Q: What does hybrid DFT (HSE06) give for SnZr3 (Cmcm)?
A: The N(E) within ~0.2 eV of E_F is 0.563 states/eV per atom.

Task: estimate the HSE12s result for the AlCu6Zn5(010) surface (Cmmm) (6.3 Å slab) (remark: doubtful).
Answer: N(E) within ~0.2 eV of E_F 0.440 states/eV per atom

Q: What does hybrid DFT (HSE06) give for the OSc2Zr(100) surface (Cmmm) (7.2 Å slab)?
A: The N(E) within ~0.2 eV of E_F is 0.627 states/eV per atom.

Q: What does BEEF-vdW give for the (111) surface of Mn8N (Fm-3m) (16.5 Å film) (remark: doubtful)?
A: The N(E) within ~0.2 eV of E_F is 0.801 states/eV per atom, the spin polarisation near the Fermi level is -32.83 % and the largest on-site spin moment is 2.950 μB.

Task: estimate the r2SCAN+SOC result for the In6PtSr2(0001) surface (P-3m1) (12.6 Å slab) (remark: doubtful).
Answer: N(E) within ~0.2 eV of E_F 0.667 states/eV per atom

Task: estimate the hybrid DFT (HSE06) result for MoNb2Ni (P4/mmm).
Answer: N(E) within ~0.2 eV of E_F 0.686 states/eV per atom and Fermi-surface average of v_F 3.922 10⁵ m/s

Task: estimate the DFT-LDA result for a (100) film of CrRh3 (about 8 Å thick).
Answer: N(E) within ~0.2 eV of E_F 1.473 states/eV per atom, spin polarisation near the Fermi level 16.40 % and largest on-site spin moment 2.568 μB

Task: estimate the r2SCAN+rVV10 result for N4NbTi4 (I4/m).
Answer: N(E) within ~0.2 eV of E_F 0.441 states/eV per atom

Q: What does DFT-LDA give for the (100) surface of Ir8Pd (I4/mmm) (8.1 Å film)?
A: The N(E) within ~0.2 eV of E_F is 1.295 states/eV per atom.

Task: estimate the hybrid DFT (HSE06) result for the Ni2Pt(010) surface (Cmcm) (11.0 Å slab) (remark: doubtful: the cells may be in different spin or electronic states, so their differences needn't come from the stated change).
Answer: N(E) within ~0.2 eV of E_F 0.219 states/eV per atom, spin polarisation near the Fermi level -5.35 % and largest on-site spin moment 1.252 μB

Task: estimate the DFT (r2SCAN) result for the (110) surface of Nb2MnPd (P4/mmm) (8.1 Å film).
Answer: N(E) within ~0.2 eV of E_F 0.729 states/eV per atom

Task: estimate the LDA (VWN) result for PoTi (P63/mmc).
Answer: N(E) within ~0.2 eV of E_F 0.879 states/eV per atom and Fermi-surface average of v_F 1.921 10⁵ m/s

Task: estimate the hybrid DFT (HSE06) result for a sheet of FeNiSe4 (C2/m) (2 layers).
Answer: N(E) within ~0.2 eV of E_F 0.252 states/eV per atom, spin polarisation near the Fermi level 77.15 % and largest on-site spin moment 2.644 μB

Q: What does r2SCAN+SOC give for the C3Si2W(010) surface (Imm2) (19.1 Å slab)?
A: The N(E) within ~0.2 eV of E_F is 0.266 states/eV per atom.

Task: estimate the BEEF-vdW result for Ti4NiGaN2 (P-6m2).
Answer: N(E) within ~0.2 eV of E_F 0.738 states/eV per atom

Q: What does DFT (r2SCAN) give for a (100) thin film of BaGa3Mg (around 14 Å in thickness)?
A: The N(E) within ~0.2 eV of E_F is 0.410 states/eV per atom.

Task: estimate the AM05 result for the NiPdSn2(10-10) surface (P-3m1) (10.4 Å slab) (remark: doubtful).
Answer: N(E) within ~0.2 eV of E_F 0.512 states/eV per atom

Task: estimate the DFT (r2SCAN) result for Pt3RhV2 (Pmm2).
Answer: N(E) within ~0.2 eV of E_F 0.736 states/eV per atom

Task: estimate the hybrid DFT (HSE06) result for a (001) film of MnNi2 (about 11 Å thick ({100} on the underlying cubic axes), with Co for the outermost Mn) (remark: doubtful).
Answer: N(E) within ~0.2 eV of E_F 0.227 states/eV per atom

Q: What does OFR2 give for LaYS2 (R-3m)?
A: The N(E) within ~0.2 eV of E_F is 0.523 states/eV per atom and the Fermi-surface average of v_F is 6.131 10⁵ m/s.

Q: What does DFT (PBEsol) give for the (10-10) surface of PdAgSn2 (P-3m1) (10.8 Å film)?
A: The N(E) within ~0.2 eV of E_F is 0.537 states/eV per atom.

Task: estimate the BEEF-vdW result for Se4Ta2Ti (C2/m).
Answer: N(E) within ~0.2 eV of E_F 0.518 states/eV per atom, spin polarisation near the Fermi level 36.03 % and largest on-site spin moment 0.999 μB

Task: estimate the DFT (PBEsol) result for the CaBe2Ge2-type Co2P2Th(100) surface (6.0 Å slab).
Answer: N(E) within ~0.2 eV of E_F 0.823 states/eV per atom and largest on-site spin moment 0.025 μB

Task: estimate the AM05 result for the ruthenium metal(110) surface (Fm-3m) (4.0 Å slab).
Answer: N(E) within ~0.2 eV of E_F 1.560 states/eV per atom